crystal & system & method & remark & lower bound on the orders of magnitude by which uptake is faster on Mo(110) than on Si$_{3}$N$_{4}$ at 250 °C & upper bound for the uptake rate on Mo(110) relative to that on Si$_{3}$N$_{4}$, as log10, at 250 °C \\
\hline
Mo(110) (bare) against a-Si$_{3}$N$_{4}$ terminated by NH$_{2}$ at 4.3 per nm² and NH at 4.3 per nm² & initial uptake of MoO2Cl2 after the inhibitor HCOOH (100 Pa; a full layer wherever it stays), precursor partial pressure 10 Pa & transition-state theory on r²SCAN+rVV10 (no better than guessing on published processes) & this method missed its lab check on sticking probabilities; first steps on ideal surfaces, not a film's selectivity; one patch of a glass that a learned potential made; the limits are for a further step that takes 1 s or no time; the slab has a lower form; this approach missed its lab check on selectivity; uptake on Si3N4 is rough & -9.3 & 4.9 \\